r2SCAN ΔSCF on r2SCAN+rVV10 geometries predicts that a Cl atom (in ClOP; bonded to P) of the adsorbed product of the step O-H* + O-POCl2* → (O)2POCl* + HCl (earlier: POCl3 binds at O-H and loses Cl as HCl) on amorphous SiO2 with 4.1 OH per nm² (coverage 0.69 per nm²) (remark: its lab check passed, but had no case like this; one small patch, and a learned potential made the glass; the surface is metastable, as it has a lower form; the product may have lower forms) has a Cl 2p3/2 core-level binding energy (CLBE, from the surface's pre-adsorption vacuum level, aligned to one measured peak) of 206.63 eV.